First-principles data

crystal & space group & case & method & remark & result \\
\hline
HgAl2Se2 & C2/m & - & DFT (PBEsol) & - & average volume per atom 27 Å^3/atom \\
InAl2SbAs2 & Cm, monoclinic & - & DFT (r2SCAN) & - & mean Sb-site bond distance (CN = 4) 2.690 angstrom \\
GaNbO4 & Pnc2, orthorhombic & - & optPBE-vdW & - & E_form -2.5 eV atom⁻¹ \\
ScBiS3 & R3c, rhombohedral & -1.6% [1-100] uniaxial strain & hybrid DFT (HSE06) & - & lowest optical-branch frequency at the BZ center (negative for an imaginary mode) 46.56 1/cm \\
AgCoPd2As2 & P-4m2, tetragonal & - & r2SCAN+rVV10 & - & calculated Eg 0.0 eV \\
TaFe2In & Fm-3m, cubic & - & DFT (LDA) & - & average volume per atom 14 Å^3/atom \\
PdCu2 & C2/m, monoclinic & -1.2% [100] uniaxial strain & DFT (r2SCAN) & - & length of lattice vector a 7.929 angstrom; cell length b 3.818 angstrom; unit-cell parameter c 5.183 angstrom; volumetric mass density 10.20 g/cc; average distance from each atom to its closest neighbor 2.550 angstrom; shortest Cu–X distance (X in the first shell) 2.543 angstrom \\
In3AsS2Se4 & Cm & - & DFT (LDA) & doubtful: the gap is so narrow that the bands may be inverted & harmonic average of the effective mass of holes over crystal directions 0.526 m0 \\